First-principles data

DFT-LDA predicts that N replacing C (N_C) in Al₂CS (R3m) (biaxially strained by -2% in the ordered crystal's own (0001) plane, 1 out of 7) has an energy of substitution of -2.53 eV. DFT-LDA predicts that I substituting for S in ZnGeCS (I212121) (1 in 8) (remark: doubtful: it includes the strain energy of another functional's geometry) has an energy of substitution of 2.12 eV. MACE-MPA-0 (machine-learned potential) predicts that Ga replacing Si (Ga_Si) in Zn₂SnSiO₆ (P2₁/c) (site fraction 1/4) has an energy of substitution of 2.91 eV. r2SCAN meta-GGA gives Hg substituting for Ga (site 1 of 5) in InGa5N6 (P3m1) (1 in 15) an energy of substitution of 4.94 eV. WC gives vanadium replacing Ti in titanium(IV) oxide (TiO₂) (Pnma) (site fraction 1/8) (remark: doubtful: it includes the strain energy of another functional's geometry) an energy of substitution of 2.38 eV. PET-OMat-S (machine-learned potential) predicts that B replacing Si (B_Si) in Ge₇Si (P3m1) (site fraction 1/4) has an energy of substitution of 1.00 eV. r2SCAN meta-GGA predicts that In replacing Zn (In_Zn) (site 3 of 3) in MgZnO₂ (magnesium zinc oxide) (C2) (site fraction 1/9) (remark: doubtful: it includes the strain energy of another functional's geometry) has an energy of substitution of 1.40 eV. MACE-MPA-0 (machine-learned potential) gives Y replacing Zr (Y_Zr) in ZrTiMoSi₆ (zirconium titanium molybdenum silicide) (P2) (site fraction 1/4) an energy of substitution of 1.35 eV. MACE-MPA-0 (machine-learned potential) gives O replacing N (O_N) (site 2 of 2) in Zr₄CN₃ (Cmmm) (site fraction 1/12) an energy of substitution of -1.86 eV. SevenNet-0 (machine-learned potential) gives K replacing Ba (K_Ba) in cubic barium metastannate (Pm-3m) (site fraction 1/7) an energy of substitution of 3.83 eV. r2SCAN meta-GGA gives Zn replacing Al (Zn_Al) in GaAlPAs (Pmm2) (site fraction 1/8) an energy of substitution of 1.37 eV. MACE-MPA-0 (machine-learned potential) gives Ge replacing Ga (Ge_Ga) (site 3 of 6) in Ga₃N₂P (P3m1) (site fraction 1/18) an energy of substitution of 0.61 eV. DFT (PBE) gives Ta replacing Ti (Ta_Ti) (site 3 of 4) in TiSiC₂ (P3m1) (site fraction 1/12) (remark: doubtful: it includes the strain energy of another functional's geometry) an energy of substitution of 0.80 eV. vdW-DF-cx predicts that P substituting for Si (site 1 of 8) in GeSi4 (Cm) (1 in 24) (remark: doubtful: it includes the strain energy of another functional's geometry) has an energy of substitution of 0.37 eV. PET-OMat-S (machine-learned potential) gives Al replacing Ge (Al_Ge) (site 6 of 6) in Sn₂Ge₃ (tin germanide) (Cm) (site fraction 1/18) an energy of substitution of 0.17 eV. MACE-MPA-0 (machine-learned potential) gives O replacing N (O_N) (next to 6 Zr) in HfZr₃N₄ (hafnium zirconium nitride) (Pm-3m) (site fraction 1/32) an energy of substitution of -1.56 eV. DFT (PBE) predicts that Al replacing Si (Al_Si) in HfSiC₂ (R3m) (site fraction 1/7) (remark: doubtful: it includes the strain energy of another functional's geometry) has an energy of substitution of 0.66 eV. r2SCAN meta-GGA predicts that P substituting for C in V2AlC MAX phase (P63/mmc) (1 in 8) (remark: doubtful) has an energy of substitution of 2.18 eV. DFT (PBEsol) gives Sn substituting for Al (next to 2 P and 2 Sb) in Al3PSb2 (Cm) (1 in 15) an energy of substitution of 1.02 eV. MACE-MPA-0 (machine-learned potential) predicts that B replacing C (B_C) in Si₄CGe₃ (P1) (site fraction 1/4) has an energy of substitution of -0.44 eV. AM05 predicts that Y replacing Zr (Y_Zr) in t-zirconium(IV) oxide (site fraction 1/8) has an energy of substitution of 2.18 eV. PET-OMat-S (machine-learned potential) predicts that Nb replacing Zr (Nb_Zr) in rock-salt zirconium(III) nitride (site fraction 1/16) has an energy of substitution of 1.69 eV. DFT (PBEsol) predicts that Bi replacing Ti (Bi_Ti) in MgB₂TiO₆ (R-3) (site fraction 1/4) has an energy of substitution of 6.88 eV. MACE-MPA-0 (machine-learned potential) gives C replacing O (C_O) (site 1 of 3) in BaAl₅O₉ (barium aluminum oxide) (P6₃/mmc) (site fraction 1/18) an energy of substitution of 8.02 eV. SevenNet-0 (machine-learned potential) predicts that Ga substituting for Sn in Li2ZnSnS4 (I-4) (1 in 4) has an energy of substitution of -0.18 eV. RPBE predicts that Br replacing S (Br_S) in a sheet of tungsten(IV) sulfide (WS₂) (site fraction 1/24) (remark: doubtful: it includes the strain energy of another functional's geometry) has an energy of substitution of 2.14 eV. r2SCAN meta-GGA gives W replacing Mo (W_Mo) in scheelite-type lead molybdenum oxide (site fraction 1/4) (remark: doubtful) an energy of substitution of -0.66 eV. DFT (PBEsol) predicts that Mg replacing Ti (Mg_Ti) (site 2 of 2) in Ti₂IrPtSi₄ (titanium iridium platinum silicide) (Pm) (site fraction 1/8) has an energy of substitution of 1.81 eV. DFT-LDA predicts that Sb replacing Se (Sb_Se) (site 1 of 3) in Mg₄SSe₃ (R3m) (site fraction 1/12) has an energy of substitution of 3.39 eV. DFT-LDA gives Ge replacing Al (Ge_Al) in CuAu-ordered InAlAs₂ (biaxial ε_∥ = +3% on (001), doping level 1/8) (remark: doubtful: it includes the strain energy of another functional's geometry) an energy of substitution of 1.55 eV. DFT-LDA predicts that As replacing Te (As_Te) (next to 6 Ge) in Sc₂Ge₂Te₅ (P-3m1) (site fraction 1/20) has an energy of substitution of 0.36 eV. DFT (PBE) gives Ga replacing Zr (Ga_Zr) (site 1 of 2) in HfZr₂GeO₈ (Pm) (site fraction 1/4) (remark: doubtful: it includes the strain energy of another functional's geometry) an energy of substitution of 7.38 eV.